Simulation summary

Q: What does r2SCAN give for TaNb4Pt (P21/m)?
A: The N_5d(E_F) of Ta in states/(eV·Ta atom) is 0.92, the N_4d(E_F) of Nb in states/(eV·Nb atom) is 0.72 and the N_5d(E_F) of Pt in states/(eV·Pt atom) is 0.33.

Q: What does r2SCAN give for Cu3Pd3Se8 (R-3m)?
A: The N_3d(E_F) of Cu in states/(eV·Cu atom) is 0.46, the N_4d(E_F) of Pd in states/(eV·Pd atom) is 0.44 and the N_4p(E_F) of Se in states/(eV·Se atom) is 0.64.